Calculations on the reaction O-Zr(NEtMe)3* → O-Zr(NEtMe)(NMeCHMe)* + HNEtMe (hydrogen transfer between ligands; following O-H* + Zr(NEtMe)4 → O-Zr(NEtMe)3* + HNEtMe; the grafted Zr is bonded to one O and one OH of the surface) on α-cristobalite SiO<sub>2</sub>(101) with a single-silanol density of 4.9 nm⁻² (1.63 nm² supercell) with rev-vdW-DF2//r2SCAN+rVV10 (remark: not checked against measurements; other bonds change too) yield a reverse barrier from the adsorbed products of 0.82 eV and an overall activation energy (maximum energy increase from any state to any later state, including desorption) of 1.63 eV.
Calculations on the etch step (*Si)2(*SiH)Si(NH2) + HBr(g) → (*Si)2(*SiH)SiBr + NH3(g) (HBr replacing NH2) on Si(100)-(2×1), with one NH2 and one H on each dimer, and every NH2 on the same side of the row (1.18 nm² cell) with RPBE//r2SCAN+rVV10 (remark: r2SCAN+rVV10 missed its lab check on barriers; a higher saddle may lie on the way; a lower path may exist; the saddle covers only a later part of the step; the saddle covers only part of the step) yield a reverse barrier from the adsorbed products of 0.48 eV.